Computed values

- NbMoS2Se2 [C2/m], free-standing 2D crystal, 2 layers: HSE06+D3(BJ) mean density of states in a window of roughly ±0.2 eV centred on E_F 0.319 states/eV per atom
- TaPd (110) surface [P4/mmm], 3.9 Å film: DFT-r2SCAN mean density of states in a window of roughly ±0.2 eV centred on E_F 0.948 states/eV per atom
- ZrNi3Ge2 [P63/mmc], (10-10) surface, 6.8 Å film: DFT-r2SCAN mean density of states in a window of roughly ±0.2 eV centred on E_F 0.625 states/eV per atom
- TiPt2CuAl2 [P2/m], (110) surface, 7.5 Å film: HSEsol mean density of states in a window of roughly ±0.2 eV centred on E_F 0.454 states/eV per atom
- TiMo2, film with its surfaces parallel to the (110) planes, about 11 Å thick, with Ta for the outermost Ti: DFT-PBEsol (remark: doubtful) mean density of states in a window of roughly ±0.2 eV centred on E_F 0.754 states/eV per atom
- RuPtZnAl [F-43m], (110) surface, 4.2 Å film: DFT-HSE06 mean density of states in a window of roughly ±0.2 eV centred on E_F 0.503 states/eV per atom
- Ti3TaMo8 (001) surface [Immm], 9.5 Å film: r²SCAN+SOC mean density of states in a window of roughly ±0.2 eV centred on E_F 0.948 states/eV per atom
- RuCu [P-6m2]: BLYP mean density of states in a window of roughly ±0.2 eV centred on E_F 1.222 states/eV per atom, mean magnitude of the group velocity on the Fermi surface 3.671 10⁵ m/s
- Nb2CSb (11-20) surface [R-3m], 9.8 Å film: DFT-HSE06 mean density of states in a window of roughly ±0.2 eV centred on E_F 0.465 states/eV per atom
- SrScSn, film with its surfaces parallel to the (100) planes, about 7 Å thick (on the ordered crystal's own axes), with Mn for the outermost Sc: DFT-HSE06 mean density of states in a window of roughly ±0.2 eV centred on E_F 0.206 states/eV per atom, spin polarization near the Fermi level 42.56 %, max. atomic spin moment m_s 4.472 μ_B
- Nb7Fe6 μ phase (10-11) surface, 4.2 Å film: DFT-r2SCAN mean density of states in a window of roughly ±0.2 eV centred on E_F 1.089 states/eV per atom, spin polarization near the Fermi level -12.76 %, max. atomic spin moment m_s 2.962 μ_B
- WRh3 (10-11) surface [P6_3/mmc], 15.9 Å film: GAM mean density of states in a window of roughly ±0.2 eV centred on E_F 0.984 states/eV per atom
- Ta3In, film with its surfaces parallel to the (110) planes, about 7 Å thick, with Mg for the outermost In: DFT-PBEsol mean density of states in a window of roughly ±0.2 eV centred on E_F 1.060 states/eV per atom
- Sr3Ca4Zn [P4/mmm], (110) surface, 8.2 Å film: DFT-PBEsol mean density of states in a window of roughly ±0.2 eV centred on E_F 1.301 states/eV per atom
- MgCu5 [R32]: r²SCAN+rVV10 mean density of states in a window of roughly ±0.2 eV centred on E_F 0.288 states/eV per atom
- Rh2AgSi [P4/mmm]: LDA (VWN) mean density of states in a window of roughly ±0.2 eV centred on E_F 0.475 states/eV per atom, mean magnitude of the group velocity on the Fermi surface 5.201 10⁵ m/s